trigonal AgAuIn$_{2}$Ni [P3m1, trigonal], uniaxial strain ε = -1% along [11$\bar{2}$0] by r2SCAN meta-GGA → average transverse strain 0.456 %
RhCo3 [P-6m2], -1% uniaxial strain along [0001] by GGA-PBEsol → average transverse strain 0.236 %
In5AlP2As4 [P4mm], -2% uniaxial strain along [110] by GGA-PBEsol → average transverse strain 0.456 %
tetragonal ordered Hf$_{0.2}$Ti$_{0.8}$N [I4/mmm, tetragonal], uniaxial strain ε = +2.25% along [110] by r2SCAN meta-GGA → average transverse strain -0.408 %